Bi3SbTe6 in Pm; PBE+D3(BJ); average volume per atom 33.6 Å^3/atom
Al₁₁La₃ in C2/m, V_Al[0] defect (10-fold site), 28-atom supercell; PBEsol; N(E) within ~0.4 eV of EF 0.368 states/eV per atom
Ge₃N₈Sn₃ in P6̄; MACE-MPA-0 (machine-learned potential); E_f 0.09 eV atom⁻¹
(001) CdNa₂S₄Sn surface in I4̄2m, thickness t = 13.1 Å; PBE+D3(BJ); calculated energy gap 0.75 eV
(112̄0) CuPt-ordered AsGa₂P surface, thickness t = 5.9 Å; PBEsol+D3(BJ); ionization energy 5.10 eV
CGe₂Si₃ in I4̄m2, C_Ge[0] defect, 30-atom supercell; PBEsol; N(E) within ~0.4 eV of EF 0.117 states/eV per atom
MoSTe in P-3m1, sheet, 5 layers; PBE+D3(BJ) (remark: doubtful); ionization energy 3.64 eV
TiSi (titanium monosilicide) in Cmmm, (100) face, thickness t = 3.6 Å; PBE; N(E) within ~0.2 eV of EF 1.158 states/eV per atom